First-principles data

| formula | system | method | remark | energy of the transition state relative to the gas-phase reactant [eV] |
|---|---|---|---|---|
| surface reaction N2(ad) → 2 N(ad) on Mo(110) with coadsorbed NH (7.1 nm⁻²) | 1.12 nm² cell | optB88-vdW//rev-vdW-DF2 | the same calculation in rev-vdW-DF2 missed its lab check on clean surfaces' barriers; the layer has a lower arrangement that the search missed; the layer rearranges into a higher form than its reference, and a lower one may exist; the search may have missed a lower arrangement of the layer; any barrier to entering the layer is left out | -0.32 |